LiSrC2N (Pm) by DFT (PBEsol) → density 3.14 g/cm³